Simulation summary

Within PET-OMat-S+D3(BJ) (machine-learned potential), Al_i[0] in trigonal SbAlSe3 in P3m1 (35-atom cell, chemical potentials of the pure elements) is found to have a formation energy E_f of -0.20 eV.
V_As[0] in triclinic ordered In0.5Al0.5P0.75As0.25 in P1 (+0.5% biaxial strain in the (001) plane of the ordered structure, 32-atom supercell, referenced to the pure elements) was studied in DFT (r2SCAN) (remark: doubtful: it includes the strain energy of another functional's geometry), where its formation energy E_f equals 3.73 eV.
Within optB88-vdW, a neutral Co vacancy in CoNiGe4 in R-3m (24-atom cell, from the pure elements) (remark: doubtful: it includes the strain energy of another functional's geometry) is found to have a formation energy E_f of 0.99 eV.
Si_Ge[0] in rhombohedral ordered Ge1.5Si1.5N4 in R-3m (28-atom cell, chemical potentials of the pure elements) was studied in DFT-PBEsol, where its formation energy E_f equals -2.43 eV.
V_As[0] in trigonal Ge2As2Te5 in P-3m1 (36-atom cell, chemical potentials of the pure elements) was studied in DFT (LDA) (remark: doubtful), where its formation energy E_f equals 0.44 eV.
Within DFT-PBEsol, P_i[0] in rhombohedral ordered InP0.5Sb0.5 in R3m (28-atom cell, chemical potentials of the pure elements) is found to have a formation energy E_f of 1.83 eV.
Within rSCAN, a neutral Al vacancy (next to 3 Al, 1 Ga and 8 Ti) in Ti4GaAl3 in Cmmm (32-atom cell, from the pure elements) (remark: doubtful: it includes the strain energy of another functional's geometry) is found to have a formation energy E_f of 2.78 eV.
A neutral Te vacancy in SnSb2S2Te2 in R-3m (28-atom cell, from the pure elements) was studied in DFT (r2SCAN), where its formation energy E_f equals -0.28 eV.
Within rev-vdW-DF2, Ge_i[0] in tetragonal Ba5Ge3 in P4/ncc (Ba-rich case, periodic cell with 32 atoms) (remark: doubtful: it includes the strain energy of another functional's geometry) is found to have a formation energy E_f of 1.89 eV.
V_Al[0] in B2 RuAl in Pm-3m (Ru-rich case, periodic cell with 32 atoms) was studied in DFT-PBE (remark: doubtful: it includes the strain energy of another functional's geometry), where its formation energy E_f equals 2.88 eV.
Within DFT-PBE, a neutral F interstitial in Ge in R-3m (under +2% of biaxial strain in the (111) plane, 32-atom cell, from the pure elements) (remark: doubtful) is found to have a formation energy E_f of -1.87 eV.
V_O[0] (site 2 of 5) in orthorhombic AlPb2TaO6 in Pmm2 (40-atom cell, chemical potentials of the pure elements) was studied in MACE-MPA-0+D3(BJ) (machine-learned potential), where its formation energy E_f equals 4.70 eV.
A neutral S vacancy (site 3 of 7) in Hf2Pt2S7Se in P1 (24-atom cell, from the pure elements) was studied in optB88-vdW (remark: doubtful: it includes the strain energy of another functional's geometry), where its formation energy E_f equals 2.17 eV.
Within DFT-PBEsol, a neutral Si-on-Sn antisite in SnSiS2Se2 in C2 (under +3% of biaxial strain in the (001) plane ({110} on the underlying tetragonal axes), 30-atom cell, from the pure elements) is found to have a formation energy E_f of -0.44 eV.
Within r²SCAN+rVV10, Sb_S[0] (site 1 of 4) in monoclinic KSbP2S7 in C2 (33-atom cell, chemical potentials of the pure elements) (remark: doubtful: it includes the strain energy of another functional's geometry) is found to have a formation energy E_f of 1.84 eV.
Within optB88-vdW, V_Si[0] in orthorhombic NiSi in Pmmn (Ni-rich case, periodic cell with 32 atoms) (remark: doubtful: it includes the strain energy of another functional's geometry) is found to have a formation energy E_f of -0.05 eV.
Within DFT-PBEsol, V_As[0] in orthorhombic ordered Ta0.5Nb0.5As0.5P0.5 in Imm2 (36-atom cell, chemical potentials of the pure elements) is found to have a formation energy E_f of 4.08 eV.
Within DFT-PBEsol, a neutral Ta vacancy (site 1 of 3) in ZrTa5C6 in P-3m1 (48-atom cell, from the pure elements) is found to have a formation energy E_f of 5.94 eV.
Li_i[0] in monoclinic SnGeSb2Te5 in Cm (36-atom cell, chemical potentials of the pure elements) was studied in PET-OMat-S (machine-learned potential), where its formation energy E_f equals -1.62 eV.
Within PW91, Cu_i[0] in rhombohedral NaSbTe2 in R-3m (28-atom cell, chemical potentials of the pure elements) (remark: doubtful: it includes the strain energy of another functional's geometry) is found to have a formation energy E_f of 1.12 eV.
V_N[0] in tetragonal TiHfCN in P4/mmm (32-atom cell, chemical potentials of the pure elements) was studied in DFT-PBEsol, where its formation energy E_f equals 2.84 eV.
V_Te[0] (next to 1 Cd, 2 Mg and 1 Zn) in monoclinic ordered Mg0.4Cd0.4Zn0.2Te in Cm (30-atom cell, chemical potentials of the pure elements) was studied in DFT (r2SCAN), where its formation energy E_f equals 3.31 eV.
Within r²SCAN+rVV10, S_i[0] in monoclinic ordered Hf0.5Zr0.5S2 in P2/m (24-atom cell, chemical potentials of the pure elements) (remark: doubtful: it includes the strain energy of another functional's geometry) is found to have a formation energy E_f of 1.39 eV.
V_Ga[0] in trigonal GaIn2P2As in P3m1 (24-atom cell, chemical potentials of the pure elements) was studied in DFT (LDA) (remark: doubtful), where its formation energy E_f equals 3.38 eV.